Computed values

Crystal	Space group	System	Method	Electron work function [eV]
Sc3Ga(10-10)	P6_3/mmc, hexagonal	10.7 Å thick film	DFT (LDA)	3.43